LAK with a full core hole on r2SCAN geometries predicts that an O atom (neighbours Ga at 1.84 Å (which has 4 O), Zn at 1.96 Å (4 O), In at 2.15 Å (5 O)) in a-InGaZnO4 at a low density of 5.53 g/cm³ (defect-free, quenched sample 4, 1 eV broadening, energy scale calibrated to ZnO's measured peak) (remark: not checked against measurements; a learned potential made the glass) has a peak cross-section of the O K-edge absorption (1st of 4 peaks) of 1.05 Mb, a peak cross-section of the O K-edge absorption (2nd of 4 peaks) of 0.75 Mb, a peak cross-section of the O K-edge absorption (3rd of 4 peaks) of 0.52 Mb and a peak cross-section of the O K-edge absorption (4th of 4 peaks) of 0.45 Mb.